Computed values

When the etch reaction MnCl2(s) + THF(g) → MnCl2(THF)(g) of bulk MnCl2 (space group R-3m) is calculated with rev-vdW-DF2//r2SCAN+rVV10 (remark: only r2SCAN+rVV10 has a lab check's verdict), the total reaction energy per atom removed is 0.98 eV.

We ran RPBE on diffusion of the pair of substitutional Mg and a vacancy on Si sites along the (131) twin boundary in C54 TiSi2 (cell setting with a < b < c) (remark: not checked against measurements) and found that its segregation energy relative to the same defect in bulk TiSi2 (negative = favourable) is -1.62 eV.

We ran r2SCAN on HSE06 geometries on a complex of zinc replacing aluminum and zinc replacing aluminum (Zn_Al–Zn_Al) in alpha-Al2O3 (charge +1, spin 3/2, about C1 symmetry, nucleus: O with 3 Al at 1.89 to 1.96 Å and 1 Zn at 2.14 Å, 2.48 Å from the atom with the most spin) (remark: the ground state is unsure; in a test radical the isotropic part was over 25% off the all-electron value) and found that its isotropic ¹⁷O hyperfine constant A_iso is -15.8 MHz and its ¹⁷O anisotropic HFCC A_aniso (A∥ = A_iso + 2A_aniso) is -17.6 MHz.

When the band of the symmetric N-C stretch of CH3 bonded to N (the lower in wavenumber of 2 such; one mode per cell) at the reacting site after the step Hf(NMe2)4 → Hf(NMe2)3* + NMe2* on clean (100) face of germanium with p(2×2)-ordered buckled dimers (1.3 nm² supercell) is calculated with DFT (PBEsol) (remark: not checked against measurements; another conformer than in r2SCAN+rVV10; the product may have lower forms; rough, from few k-points), the infrared intensity per cell, sum of the two in-plane polarizations is 160 km/mol.

We ran r2SCAN meta-GGA on an O atom (bonded to 1 In and 3 Zn; 3.04 Å from the defect) at an O vacancy with one H 2.9 Å away (charge -1; as H on metal; the missing O was bonded to 4 Zn; the metals nearest to the vacant site are Zn at 1.1 Å, Zn at 1.6 Å, Zn at 2.2 Å, Zn at 3.2 Å and Zn at 3.3 Å) in amorphous phase of In-Ga-Zn-O with 1:1:4 cation stoichiometry (remark: not checked against measurements; a learned potential made the glass; metals trap two of the electrons, and in HSE06 such forms are almost never as stable as charge +1; includes a lasting rearrangement of the glass; without the cell's charged background, about 0.2 eV higher per unit of positive charge; with the core hole its sign may differ) and found that its initial-state ΔBE(O 1s) vs. the O mean in the defect-free film is -0.15 eV and its ΔEB(O 1s, initial state) with respect to the same site in the defect-free cell is 0.00 eV.

When Nb on Ti's site in TiC (space group Fm-3m) is calculated with r2SCAN meta-GGA, the net Bader charge of niobium is 1.94 e, the local magnetic moment on Nb is 0 Bohr magnetons, the defect relaxation volume is 2.4 Å³ and the d_min(Nb-C) is 2.18 Å.

We ran r2SCAN meta-GGA on an interstitial cobalt atom (Co_i) in ZrO2 (space group Pca21, orthorhombic) and found that its nearest-neighbour distance dNN of Co (neighbour: O), charge -3 is 1.98 Å.

We ran RPBE ΔSCF on r2SCAN+rVV10 geometries on a surface Cu atom (bonded to 7 Cu, and to Cl and Mo of the adsorbate; level with the adsorbate-free surface's top heavy atom) beside the adsorbed product of the step MoO2Cl2 → MoO2Cl* + Cl* on bare Cu(110) slab (adsorption density 0.93 nm⁻²) (remark: its lab check passed, but had no case like this; not fully relaxed in its magnetic state; the product may have lower forms) and found that its EB(Cu 2p3/2) (EF = 0, calibrated to one experimental line) is 932.74 eV and its ΔBE(Cu 2p3/2) vs. the substrate peak is -0.07 eV.